Computed values

r2SCAN meta-GGA run on InIrSe3 (space group C2/m) finished: In root mean square displacement (1D RMSD) at 0 K = 0.041 Å, Ir root mean square displacement (1D RMSD) at 0 K = 0.029 Å, Se root mean square displacement (1D RMSD) at 0 K = 0.039 Å
r2SCAN meta-GGA run on antiperovskite Ca3GeN finished: Ca root mean square displacement (1D RMSD) at 0 K = 0.055 Å, Ge root mean square displacement (1D RMSD) at 0 K = 0.051 Å, N root mean square displacement (1D RMSD) at 0 K = 0.059 Å
r2SCAN+rVV10 run on MnGeS3 (space group No. 14) finished: Mn root mean square displacement (1D RMSD) at 0 K = 0.053 Å, Ge root mean square displacement (1D RMSD) at 0 K = 0.044 Å, S root mean square displacement (1D RMSD) at 0 K = 0.057 Å
r2SCAN meta-GGA run on CuLaOS (space group No. 129) finished: La root mean square displacement (1D RMSD) at 0 K = 0.033 Å, Cu root mean square displacement (1D RMSD) at 0 K = 0.059 Å, O root mean square displacement (1D RMSD) at 0 K = 0.056 Å, S root mean square displacement (1D RMSD) at 0 K = 0.053 Å
r2SCAN meta-GGA run on SrZn(SO4)2 (space group R-3) finished: Sr root mean square displacement (1D RMSD) at 0 K = 0.046 Å, Zn root mean square displacement (1D RMSD) at 0 K = 0.044 Å, S root mean square displacement (1D RMSD) at 0 K = 0.041 Å, O root mean square displacement (1D RMSD) at 0 K = 0.060 Å
r2SCAN meta-GGA run on Rh2O3(II)-type Al2O3 finished: Al root mean square displacement (1D RMSD) at 0 K = 0.042 Å, O root mean square displacement (1D RMSD) at 0 K = 0.047 Å
r2SCAN meta-GGA run on κ-CoMo4Zr9 finished: Zr root mean square displacement (1D RMSD) at 0 K = 0.038 Å, Mo root mean square displacement (1D RMSD) at 0 K = 0.035 Å, Co root mean square displacement (1D RMSD) at 0 K = 0.045 Å
r2SCAN+rVV10 run on Sn2Bi2Te5 (space group No. 164) finished: Bi root mean square displacement (1D RMSD) at 0 K = 0.038 Å, Sn root mean square displacement (1D RMSD) at 0 K = 0.046 Å, Te root mean square displacement (1D RMSD) at 0 K = 0.042 Å
r2SCAN meta-GGA run on VGe2 (space group No. 180) finished: V root mean square displacement (1D RMSD) at 0 K = 0.039 Å, Ge root mean square displacement (1D RMSD) at 0 K = 0.038 Å
r2SCAN meta-GGA run on CaSbAsO6 (space group No. 163) finished: Ca root mean square displacement (1D RMSD) at 0 K = 0.048 Å, Sb root mean square displacement (1D RMSD) at 0 K = 0.030 Å, As root mean square displacement (1D RMSD) at 0 K = 0.033 Å, O root mean square displacement (1D RMSD) at 0 K = 0.053 Å
r2SCAN meta-GGA run on TaTbO4 (space group No. 13) finished: Tb root mean square displacement (1D RMSD) at 0 K = 0.030 Å, Ta root mean square displacement (1D RMSD) at 0 K = 0.026 Å, O root mean square displacement (1D RMSD) at 0 K = 0.054 Å
r2SCAN+rVV10 run on SiTe2 (space group No. 14) finished: Si root mean square displacement (1D RMSD) at 0 K = 0.053 Å, Te root mean square displacement (1D RMSD) at 0 K = 0.046 Å
r2SCAN+U run on Ca3Ge3Mo2O12 (space group No. 230) finished: Ca root mean square displacement (1D RMSD) at 0 K = 0.047 Å, Ge root mean square displacement (1D RMSD) at 0 K = 0.034 Å, Mo root mean square displacement (1D RMSD) at 0 K = 0.032 Å, O root mean square displacement (1D RMSD) at 0 K = 0.055 Å
r2SCAN+rVV10 run on In4Te3 (space group Pnnm) finished: In root mean square displacement (1D RMSD) at 0 K = 0.048 Å, Te root mean square displacement (1D RMSD) at 0 K = 0.043 Å
r2SCAN meta-GGA run on RuSrO3 (space group No. 12) finished: Sr root mean square displacement (1D RMSD) at 0 K = 0.039 Å, Ru root mean square displacement (1D RMSD) at 0 K = 0.029 Å, O root mean square displacement (1D RMSD) at 0 K = 0.053 Å
r2SCAN+U run on Ti2MnO5 (space group No. 15) finished: Mn root mean square displacement (1D RMSD) at 0 K = 0.044 Å, Ti root mean square displacement (1D RMSD) at 0 K = 0.040 Å, O root mean square displacement (1D RMSD) at 0 K = 0.055 Å
r2SCAN meta-GGA run on pyrochlore Ti2Ho2O7 finished: Ho root mean square displacement (1D RMSD) at 0 K = 0.039 Å, Ti root mean square displacement (1D RMSD) at 0 K = 0.046 Å, O root mean square displacement (1D RMSD) at 0 K = 0.055 Å
r2SCAN+U run on CrAlCu2O4 (space group No. 164) finished: Cu root mean square displacement (1D RMSD) at 0 K = 0.046 Å, Al root mean square displacement (1D RMSD) at 0 K = 0.043 Å, Cr root mean square displacement (1D RMSD) at 0 K = 0.035 Å, O root mean square displacement (1D RMSD) at 0 K = 0.049 Å
r2SCAN meta-GGA run on BaPd2S4 (space group P21/m) finished: Ba root mean square displacement (1D RMSD) at 0 K = 0.043 Å, Pd root mean square displacement (1D RMSD) at 0 K = 0.038 Å, S root mean square displacement (1D RMSD) at 0 K = 0.051 Å
r2SCAN meta-GGA run on langasite-type TaGa3Sr3Si2O14 finished: Sr root mean square displacement (1D RMSD) at 0 K = 0.041 Å, Ga root mean square displacement (1D RMSD) at 0 K = 0.037 Å, Ta root mean square displacement (1D RMSD) at 0 K = 0.029 Å, Si root mean square displacement (1D RMSD) at 0 K = 0.042 Å, O root mean square displacement (1D RMSD) at 0 K = 0.059 Å
r2SCAN meta-GGA run on BaTeF6 (space group No. 43) finished: Ba root mean square displacement (1D RMSD) at 0 K = 0.040 Å, Te root mean square displacement (1D RMSD) at 0 K = 0.039 Å, F root mean square displacement (1D RMSD) at 0 K = 0.075 Å
r2SCAN meta-GGA run on CaS2C2N2 (space group No. 15) finished: Ca root mean square displacement (1D RMSD) at 0 K = 0.056 Å, C root mean square displacement (1D RMSD) at 0 K = 0.065 Å, N root mean square displacement (1D RMSD) at 0 K = 0.072 Å, S root mean square displacement (1D RMSD) at 0 K = 0.065 Å
r2SCAN+rVV10 run on NbCs3Se4 (space group No. 62) finished: Cs root mean square displacement (1D RMSD) at 0 K = 0.052 Å, Nb root mean square displacement (1D RMSD) at 0 K = 0.041 Å, Se root mean square displacement (1D RMSD) at 0 K = 0.054 Å
r2SCAN+rVV10 run on Ag3NbTe2S2 (space group Cmm2) finished: Ag root mean square displacement (1D RMSD) at 0 K = 0.051 Å, Nb root mean square displacement (1D RMSD) at 0 K = 0.037 Å, Te root mean square displacement (1D RMSD) at 0 K = 0.043 Å, S root mean square displacement (1D RMSD) at 0 K = 0.054 Å
r2SCAN+rVV10 run on C8H6O6Pb (space group No. 2) finished: Pb root mean square displacement (1D RMSD) at 0 K = 0.038 Å, H root mean square displacement (1D RMSD) at 0 K = 0.132 Å, C root mean square displacement (1D RMSD) at 0 K = 0.058 Å, O root mean square displacement (1D RMSD) at 0 K = 0.070 Å
r2SCAN meta-GGA run on AlAuTi (space group No. 194) finished: Ti root mean square displacement (1D RMSD) at 0 K = 0.044 Å, Au root mean square displacement (1D RMSD) at 0 K = 0.033 Å, Al root mean square displacement (1D RMSD) at 0 K = 0.055 Å
r2SCAN+rVV10 run on SnCa2SrSe4 (space group No. 10) finished: Sr root mean square displacement (1D RMSD) at 0 K = 0.043 Å, Ca root mean square displacement (1D RMSD) at 0 K = 0.053 Å, Sn root mean square displacement (1D RMSD) at 0 K = 0.047 Å, Se root mean square displacement (1D RMSD) at 0 K = 0.045 Å
r2SCAN meta-GGA run on LaAgO3 (space group Pbcm) finished: Ag root mean square displacement (1D RMSD) at 0 K = 0.034 Å, La root mean square displacement (1D RMSD) at 0 K = 0.033 Å, O root mean square displacement (1D RMSD) at 0 K = 0.058 Å
r2SCAN meta-GGA run on Ru3W (space group No. 59) finished: W root mean square displacement (1D RMSD) at 0 K = 0.028 Å, Ru root mean square displacement (1D RMSD) at 0 K = 0.031 Å
r2SCAN meta-GGA run on GaCoLa3S7 (space group No. 173) finished: La root mean square displacement (1D RMSD) at 0 K = 0.038 Å, Co root mean square displacement (1D RMSD) at 0 K = 0.049 Å, Ga root mean square displacement (1D RMSD) at 0 K = 0.043 Å, S root mean square displacement (1D RMSD) at 0 K = 0.053 Å
r2SCAN meta-GGA run on Al (space group Fm-3m) finished: Al root mean square displacement (1D RMSD) at 0 K = 0.055 Å
r2SCAN meta-GGA run on Zr3N2 (space group No. 71) finished: Zr root mean square displacement (1D RMSD) at 0 K = 0.033 Å, N root mean square displacement (1D RMSD) at 0 K = 0.052 Å